Within HSE06, a Gd-on-In substitution in zinc-blende InP (charge state q = 0) is found to have a distance from Gd to P (the 4 nearest P) of 2.69 Å and a stretching force constant between Gd and P (the 4 nearest P) of 6.5 eV/Å².